DFT results

[optB88-vdW] Ba2CuZnGe2 (P-6m2): computed band gap = 0.0 eV
[HSE06] Sc4Se4TeS (#12): computed band gap = 1.4 eV